Simulation summary

We ran r2SCAN+rVV10 on the reaction AsH3(g) + H* → AsH2* + H2(g) (exchange with a surface group; the two bonds swap partners) at a surface Ge atom on H-covered Ge(111) (1.25 nm² cell) and found that its TS distance between the As and Ge atoms that become bonded is 3.05 Å, its d(H–H) at the TS (bond formed) is 0.90 Å, its R(As-H) in the transition-state geometry, bond broken is 1.89 Å, its R(Ge-H) in the transition-state geometry, bond broken is 1.94 Å and its lower-bound estimate of the transition structure's imaginary frequency is 712 1/cm.